Calculated properties

## HgBa2CuO4 (#123)
DFT (LDA) results
density of states within about 0.4 eV of the Fermi energy: 0.119 states/eV per atom

## tetragonal tungstia (#129)
DFT-PBE results
lattice parameter a: 5.343 angstrom
density: 6.718 g/cm³
mean nearest-neighbor separation: 1.830 angstrom
average distance d_avg from W to the 5 nearest atoms: 1.878 angstrom
observed: a = 5.25, c = 3.915 Å (α (tetragonal), phase stable 720 to 900 C); WO3 (P21/c): density = 7.16 g/cm³

## TiGeSi (#15)
DFT-PBEsol results
formation energy: -0.57 eV atom⁻¹

## Ni2Cu3 (I4/mmm), (110) surface, 7.0 Å film
DFT-r2SCAN results
remark: doubtful
density of states within about 0.2 eV of the Fermi energy: 0.872 states/eV per atom